First-principles data

BaClI (F-43m); PBE+D3; lowest optical-branch frequency at the BZ center (negative for an imaginary mode) 82.12 cm-1
Ga3AlP3As (Amm2, #38); DFT-PBE; atomic volume 22 A^3/atom
lutetium iron chromium oxide (LuFeCrO4) (R3m, #160); DFT-PBE; density of electronic states g(E) within roughly 0.2 eV on either side of the Fermi level 0.595 states/eV per atom; spin polarization P close to the Fermi level -54.74 %; maximum spin magnetic moment on a single atom 3.703 μB
zinc-blende AlAs (F-43m, #216); DFT-PBE; calculated E_gap 1.5 eV [experiment: band gap 2.16 eV (cubic, indirect)]